- CH3CH2O adsorbed on Ru(0001): rev-vdW-DF2 d_min(O–Ru), adsorbate O to surface Ru 2.15 Å, d(C–H) in the adsorbate 1.10 Å, intra-adsorbate C–C bond length 1.51 Å, d(C–O) in the adsorbate 1.45 Å
- amorphous indium gallium zinc oxide with an atomic ratio of In:Ga:Zn = 1:4:1, O atom (neighbours Ga at 1.78 Å (which has 4 O), Ga at 1.79 Å (4 O); 2.95 Å from the defect) at an O vacancy holding one H (charge -1; as H on metal; the missing O was bonded to 3 Ga; nearest metals Ga at 1.5 Å, Ga at 1.6 Å, Ga at 2.1 Å, Ga at 2.7 Å and Ga at 3.4 Å): LAK on r2SCAN geometries (remark: such values missed their lab check; a learned potential made the glass; metals trap two of the electrons, and in HSE06 such forms are almost never as stable as charge +1) ¹⁷O NMR quadrupolar coupling parameter C_Q -6.53 MHz, electric field gradient asymmetry parameter 0.24
- SrCd (space group Pm-3m), r2SCAN structure: LAK + Boltzmann transport with a constant mean free path (remark: the same calculation in r2SCAN missed its lab check) Hall carrier density at 295 K from the absolute value of the average Hall coefficient 8.13 ×10²² cm⁻³, Hall mobility per nanometre of carrier mean free path (T = 295 K) 0.563 cm²/Vs
- titanium carbide (space group Fm-3m), point defect Cu_Ti, chemical potentials bounded by the elemental phases or spontaneous vacancy formation, competing compounds not considered: PBEsol on r2SCAN geometries (remark: not checked against measurements) solution energy of Cu under Ti-rich conditions, relative to bulk Cu 5.24 eV, solution energy of Cu under C-rich conditions, relative to bulk Cu 4.57 eV
- gaseous SnCl3(NHMe)⁺, doublet, cation of: trichloro(methylamido)tin: ωB97X-D3(BJ) (remark: the ion is at best metastable) zero-point energy correction 1.533 eV
- wurtzite Al₀.₆₇Sc₀.₃₃N(0001) capacitor with short-circuited Al(111) electrodes, 8 cation planes thick, ordered alloy with zigzag chains of the rarer cation, fcc Al strained to fit the film, abrupt single-domain model, with 1/3 F added for each outermost cation at its top interface, polarized toward the top interface: LDA on r2SCAN+rVV10 geometries (remark: not checked against measurements; an electrode reconstructed; an electrode reconstructed in the reference capacitor) change in conduction band offset at the top electrode relative to the stoichiometric interface -0.41 eV
- methyl-terminated amorphous SiO₂ with residual OH (2.8 Si-CH₃ and 1.4 OH per nm²), a model of SiOCH, reaction C3H9Si* + H2O → C3H10OSi + H* at a full inhibitor layer of (dimethylamino)trimethylsilane (bound by SiMe3(NMe2) + H* → SiC3H9* + C2H7N; 0.7 per nm²), at a gas pressure of 10 Pa, in a 1.45 nm² simulation cell: transition-state theory on r2SCAN+rVV10 (remark: this method missed its lab check on layers' densities and losses; one patch of a glass that a learned potential made; the slab may have a lower form) log₁₀ of the net reaction rate per surface site (s⁻¹) at 150 °C, side reactions ignored -13.8, log₁₀ of the net reaction rate per surface site (s⁻¹) at 250 °C, side reactions ignored -11.2, log₁₀ of the net reaction rate per surface site (s⁻¹) at 350 °C, side reactions ignored -9.4, log₁₀ of the net reaction rate per surface site (s⁻¹) at 450 °C, side reactions ignored -8.1
- free-standing (110) film of 3 cation layers cut from zinc blende (F-43m) AlN, hkl relative to a 4.4 Å × 4.4 Å × 4.4 Å cell, unpassivated: r2SCAN+rVV10 (remark: not checked against measurements) out-of-plane distance between metal-ion layers 1 and 2, numbered from each free surface and averaged over the two 1.383 Å
- Σ25 (534)[11-2] symmetric tilt grain boundary in diamond-cubic Si: HSE06 (remark: from thin grains and few k-points, so it can be tenths of an eV off) theoretical band gap Eg 1.37 eV, highest occupied level vs. bulk VBM 0.03 eV, lowest unoccupied level with respect to the bulk conduction band bottom 0.26 eV
- Ti(HI)(NH)I₂ on N/Ti-terminated TiN(100): rev-vdW-DF2 (remark: this method missed its lab check; some starts fell apart, so it may be short-lived) formation energy relative to Ti(s), HI(g), NH₃(g) and H₂(g) -5.57 eV
- amorphous MoO3 with 4.1 OH per nm² (a model of molybdenum's native oxide), reaction MoOCl4 → MoOCl3* + Cl*, 1.46 nm² cell, gas at 10 Pa: transition-state theory on optB88-vdW//r2SCAN+rVV10 (remark: r2SCAN+rVV10 missed its lab check on sticking probabilities; from a constrained structure, not a true saddle; one patch of a glass that a learned potential made; with estimated vibrations) Arrhenius activation energy Ea with the adsorbed state as initial state, T = 250 °C 0.70 eV, decadic logarithm of the rate coefficient in s⁻¹ for reaction out of the adsorbed state at 250 °C 5.8, log10 of the rate constant of the reverse reaction in s⁻¹ at 250 °C 5.6, log₁₀ of the forward reaction rate per surface site (s⁻¹) at 250 °C, back reaction ignored 1.2
- IGZO (space group P2/m), point defect Nᵢ, Ga and Zn ordered in rows, charge +1, spin 1, about Cs symmetry, nucleus: O with 2 Ga at 1.87 to 2.06 Å and 2 Zn at 1.98 to 1.99 Å, 3.57 Å from the atom with the most spin: HSE06 (remark: this charge is never the stable one) p-projected spin magnetization within the atom's PAW sphere 0.013 electrons
- initially bare Cu(110), after adsorbing 11.2 F per nm², reaction F(g) → F(surface), 0.72 nm² cell: r2SCAN+rVV10 (remark: this method missed its lab check; a rebuilt layer, which a real surface needn't reach) avg. reaction energy, zero to current coverage -4.00 eV
- aqueous [Fe(C2H5NO2)(OH)(H2O)4]²⁺, octahedral, sextet, ligand bound by 1 carboxyl O, protonated at amine N; ligand, in any protonation state: glycinate: B3LYP-D4/C-PCM with 12 explicit outer waters average Fe–O(carboxyl) bond length 1.986 Å, mean Fe–O(hydroxido) bond length 1.866 Å, mean bond length ⟨Fe–Ow⟩ 2.124 Å, total number of HBs donated to the outer solvating waters 11, number of hydrogen bonds accepted from outer-sphere water molecules 4
- SiO2 on Si(001), O atom (bonded to 2 Si at 1.61 to 1.62 Å with an angle of 131°; 3.4 Å from the defect's centre; 1.4 Å into the amorphous SiO2 from the interface) at a Si dangling bond (backed by three Si, a model of the Pb1 centre) (charge 0; spin moment 1 μB; 0.7 Å into the Si from the interface) in a stack: PBEsol ΔSCF on HSE06 geometries (remark: atoms' shifts narrowly missed their lab check; one small model of the interface) O 1s initial-state shift referenced to the same atom without the defect -0.01 eV, final-state relaxation contribution to the O 1s BE shift vs. the same atom with no defect -0.03 eV
- loss of a neutral Sc atom on electron ionization of gaseous Sc(OH) to leave OH⁺ and 2 free electrons: PBE0-D3(BJ)//ωB97X-D3(BJ) (remark: not checked against measurements) thermochemical threshold at 0 K 17.82 eV
- Rh(CH₂CHCHCH)(a) → Rh(a) + CH₂CHCHCH(a) on the (111) face of rhodium: rev-vdW-DF2 (remark: this method missed its lab check) barrier height from the adsorbed reactant to the transition state 0.53 eV
- the reaction AlCl2F* → AlCl2* + F* on Al-terminated Al3Ta(110): optB88-vdW//rev-vdW-DF2 (remark: the same calculation in rev-vdW-DF2 missed its lab check; the top lies below the separated reactants or products) barrier height from the adsorbed reactant to the transition state 0.69 eV, transition-state energy relative to the gas-phase reactant -1.70 eV
- amorphous indium gallium zinc oxide with an atomic ratio of In:Ga:Zn = 3:1:1, In atom (bonded to 6 O; to 7 O without the defect; 2.66 Å from the defect) at an O vacancy (charge +2; the missing O was bonded to 2 In, 1 Ga and 1 Zn; nearest metals Zn at 2.1 Å, In at 2.4 Å, Ga at 2.5 Å, In at 2.7 Å and Zn at 3.3 Å): HSE06 on r2SCAN geometries (remark: such values missed their lab check, which had only other elements; a learned potential made the glass; includes a lasting rearrangement of the glass) ¹¹⁵In quadrupolar coupling constant C_Q -398 MHz
- an isolated pair of neutral In and Hf atoms, lowest electronic state found, relative to the separate atoms: scalar-relativistic MP2 (remark: not checked against measurements; lacks spin-orbit coupling, which matters here) energy relative to the separated atoms at R = 1.1 Å 167.8 eV, energy relative to the separated atoms at R = 1.2 Å 110.2 eV, energy relative to the separated atoms at R = 1.3 Å 73.24 eV, energy relative to the separated atoms at R = 1.4 Å 49.12 eV, energy relative to the separated atoms at R = 1.5 Å 33.22 eV, energy relative to the separated atoms at R = 1.6 Å 22.46 eV
- two-atom system of uncharged Br and Ta in free space, lowest electronic state found, interaction energy divided by the bare nuclear Coulomb repulsion: scalar-relativistic r2SCAN (remark: not checked against measurements; lacks spin-orbit coupling, which matters here) Coulomb screening function at an internuclear distance of 1.1 Å 0.00392, Coulomb screening function at an internuclear distance of 1.2 Å 0.00279, Coulomb screening function at an internuclear distance of 1.3 Å 0.00194, Coulomb screening function at an internuclear distance of 1.4 Å 0.00131, Coulomb screening function at an internuclear distance of 1.5 Å 0.000860, Coulomb screening function at an internuclear distance of 1.6 Å 0.000528
- surface step cyclo[CH(SiI)CHCHCHCH]* → (Cp)* + SiI* on the Ru/Si-terminated CsCl-type RuSi(110) surface: RPBE//rev-vdW-DF2 (remark: not checked against measurements) ΔrE for separately adsorbed species 0.35 eV
- a free-standing (001) film of 6 cation layers cut from antipolar orthorhombic (Pbca) Hf0.5Zr0.5O2, indexed on a 10.0 × 5.2 × 5.1 Å cell, Hf and Zr in alternate planes, in-plane lattice relaxed, with areas as cut, bare: one-shot HSE06 on r2SCAN+rVV10 orbitals and geometries (remark: not checked against measurements) surface formation energy (mean of both faces) 1.75 J/m^2, total energy relative to the bulk m-phase (P21/c) 531.9 meV per cation, bulk energy difference ΔE, parent phase minus monoclinic (P21/c) phase 55.1 meV per cation
- polar Pca2₁ phase of HfO₂ with 6.25 cat.% Ca and compensating vacancies on 3.12% of O sites, unstressed, a single quasi-random Hf₃₀Ca₂O₆₂ supercell, uniform P reversal in which polar and spacer layers trade places: LDA (remark: not checked against measurements; the band's highest image may be no saddle) ferroelectric switching barrier 63.5 meV per formula unit
- nickel monosilicide (space group Pnma), point defect Zn_Si: LAK + defect scattering theory (remark: not checked against measurements) average residual resistivity per at.% over crystal directions, dilute limit 3.72 μΩ cm per at.%
- MoP (space group P-6m2), free-standing 0.84 nm thick (10-10) film, 6 atomic layers, unlike faces with the top one P-terminated, with 9.7 H atoms/nm² adsorbed in an ordered layer on the top face: PBEsol on rescaled r2SCAN geometries (remark: not checked against measurements) adsorption energy per H atom relative to ½ H₂ (negative = bound, no ZPE) -0.38 eV
- amorphous Si₄₄N₆₂H₂₆ (a model of SiN:H at 20 at.% H concentration), reaction Si-H + H2 → Si-H + H2 of one molecule with one Si-H bond, single site chosen for low TS energy, bond length: 1.49 Å, attacked Si coordination: 1 H + 3 N, leaving H coordination: 1 Si: r2SCAN+rVV10 (remark: this method missed its lab check on reaction energies; the glass is a bond-switching model; an exchange, so it measures only a rearrangement of the glass) overall reaction energy from the separated molecule and glass to the reacted glass and gaseous by-product (negative if exothermic) 0.00 eV
- molybdenum disilicide (space group I4/mmm), (100) surface, C11b-type, relaxed 1×1 slab of thickness 16.0 Å, cleaved between layers 1.60 Å apart, each face terminated by Mo and Si, Si site at a depth of 1.48 Å from the outermost atom: r2SCAN outward displacement from the ideal bulk position 0.03 Å, displacement parallel to the surface from the ideal bulk site 0.01 Å, Bader charge -0.01 e, shortest Si-Mo interatomic distance 2.507 Å
- H-terminated Si₀.₇₅Ge₀.₂₅(001)-(2×1) at the in-plane lattice parameter of Si (−1.0% strain), reaction PH3(g) + H* → PH2* + H2(g) (exchange with a surface group; the two bonds swap partners) at a surface Si atom, surface supercell of 2.36 nm²: r2SCAN+rVV10 (remark: one random arrangement of the alloy) d_P-Si (new bond, final state) 2.27 Å
- clean Cu(111) vs. methylated amorphous SiO₂ as a proxy for SiOCH, with Si-CH₃ and OH densities of 2.8 and 1.4 nm⁻², initial uptake of bis(ethylcyclopentadienyl)ruthenium after the inhibitor butanethiol (100 Pa; a full layer wherever it stays), partial pressure of the precursor: 10 Pa: transition-state theory on rev-vdW-DF2//r2SCAN+rVV10 (no better than guessing on published processes) (remark: this method missed its lab check on sticking probabilities; first steps on ideal surfaces, not a film's selectivity; one patch of a glass that a learned potential made; the limits are for a further step that takes 1 s or no time; the slab may have a lower form; this approach missed its lab check on selectivity; uptake on Cu(111) is rough; uptake on SiOCH may be too high) lower limit of log10 r_uptake(Cu(111)) − log10 r_uptake(SiOCH) at 150 °C -19.6, upper limit of log10(R_Cu(111)/R_SiOCH) for uptake at 150 °C -16.7
- a-Ga-Zn-O (cation ratio Ga:Zn = 2:1), Ga atom (neighbours O at 1.81, 1.83 and 1.90 Å; nearest metal Ga at 3.06 Å; 2.05 Å from the defect) with the most spin in its sphere at an O vacancy holding one H (charge 0; as H on metal; the missing O was bonded to 3 Ga; nearest metals Ga at 1.6 Å, Ga at 2.1 Å, Ga at 2.1 Å, Zn at 3.4 Å and Ga at 3.5 Å): HSE06 on r2SCAN geometries (remark: a learned potential made the glass; this form is never the stable one in HSE06) spin-up minus spin-down s-electron count in the atomic PAW sphere 0.056 electrons, p-projected spin density integrated over the atomic PAW sphere 0.076 electrons, atomic d spin population ρd within the PAW radius 0.013 electrons
- gas-phase reaction PH2(tBu) + H2O → PH2(OH) + isobutane: PBE0-D3(BJ) modulus of the imaginary harmonic frequency of the transition structure 942 cm⁻¹, internuclear distance of the partially broken O-H bond in the activated complex 1.079 Å, internuclear distance of the partially broken P-C bond in the activated complex 2.400 Å, d(C-H) of the forming bond in the transition state 1.593 Å, d(P-O) of the forming bond in the transition state 1.972 Å